Computed values

Within r2SCAN meta-GGA, Mn5Ga3Ge2 (Cmcm) (remark: the magnetic order is undecided) is found to have a maximum local magnetic moment of 3.52 μB, a magnetisation μ$_{0M}$ of 0.00 T, an unsigned degree of spin polarisation at E$_{F}$ of 0.00 % and a FM stabilisation energy against the most favourable competing order of -15 meV per magnetic atom.
La2NbO4 (Cm) was studied in r2SCAN meta-GGA, where its maximum local magnetic moment equals 0.12 μB, its magnetisation μ$_{0M}$ equals 0.02 T and its unsigned degree of spin polarisation at E$_{F}$ equals 4 %.
Ti$_{4}$B$_{2}$N (R$\bar{3}$m, rhombohedral) was studied in r2SCAN meta-GGA (remark: the magnetic order is undecided), where its maximum local magnetic moment equals 0.06 μB, its magnetisation μ$_{0M}$ equals 0.07 T, its unsigned degree of spin polarisation at E$_{F}$ equals 35 % and its FM stabilisation energy against the most favourable competing order equals 1 meV per magnetic atom.
TiPt$_{2}$Ge (Pmm2, orthorhombic) was studied in r2SCAN meta-GGA (remark: the magnetic order is undecided), where its maximum local magnetic moment equals 0.06 μB, its magnetisation μ$_{0M}$ equals 0.01 T, its unsigned degree of spin polarisation at E$_{F}$ equals 1 % and its FM stabilisation energy against the most favourable competing order equals 1 meV per magnetic atom.
Fe4S3 (P-1) was studied in r2SCAN+rVV10, where its maximum local magnetic moment equals 2.97 μB, its magnetisation μ$_{0M}$ equals 0.00 T and its FM stabilisation energy against the most favourable competing order equals -80 meV per magnetic atom.
Within r2SCAN meta-GGA, Ga$_{8}$Zn$_{7}$AgSc$_{48}$C$_{16}$ (Fm$\bar{3}$m, cubic) is found to have a maximum local magnetic moment of 0.20 μB, a magnetisation μ$_{0M}$ of 0.03 T and an unsigned degree of spin polarisation at E$_{F}$ of 6 %.
Within r2SCAN+U, WFe$_{2}$O$_{6}$ (Cmc2$_{1}$, orthorhombic) is found to have a maximum local magnetic moment of 3.68 μB, a magnetisation μ$_{0M}$ of 0.00 T and a FM stabilisation energy against the most favourable competing order of -182 meV per magnetic atom.
MoCrF$_{7}$ (P2$_{1}$, monoclinic) was studied in r2SCAN+U+rVV10, where its maximum local magnetic moment equals 2.38 μB, its magnetisation μ$_{0M}$ equals 0.00 T and its FM stabilisation energy against the most favourable competing order equals -6 meV per magnetic atom.
Within r2SCAN meta-GGA, GaIr$_{2}$OsMn$_{4}$ (P4/mmm, tetragonal) is found to have a maximum local magnetic moment of 3.54 μB, a magnetisation μ$_{0M}$ of 0.00 T, an unsigned degree of spin polarisation at E$_{F}$ of 0.00 % and a FM stabilisation energy against the most favourable competing order of -186 meV per magnetic atom.
NaCa3Mn8Si8 (P4/mmm) was studied in DFT (PBEsol), where its maximum local magnetic moment equals 1.83 μB, its magnetisation μ$_{0M}$ equals 0.00 T, its unsigned degree of spin polarisation at E$_{F}$ equals 0.00 % and its FM stabilisation energy against the most favourable competing order equals -19 meV per magnetic atom.
Within r2SCAN meta-GGA, α-Cr$_{2}$SrO$_{4}$ is found to have a maximum local magnetic moment of 2.38 μB, a magnetisation μ$_{0M}$ of 0.00 T and a FM stabilisation energy against the most favourable competing order of -45 meV per magnetic atom.
Within r2SCAN+U+rVV10, V$_{2}$SnO$_{5}$ (P2$_{1}$/c, monoclinic) is found to have a maximum local magnetic moment of 1.52 μB, a magnetisation μ$_{0M}$ of 0.00 T and a FM stabilisation energy against the most favourable competing order of -15 meV per magnetic atom.